Si(100)-(2×1), with one F on each dimer atom, etch step (*Si)2(*SiF)SiF + F(g) → (*Si)2SiF2 + *SiF (F• breaking the Si-Si dimer bond; doped with As; As in place of a subsurface Si, two bonds from the site), 1.18 nm² cell
functional: r²SCAN+rVV10
remark: the saddle is that of a neighbour's later inversion, not of the attack
Si-F separation at the saddle point (bond formed in the reaction): 1.59 Å
Si–Si distance at the saddle point, bond broken by the reaction: 3.78 Å
lower-bound estimate of the imaginary harmonic frequency at the transition state: 211 cm^-1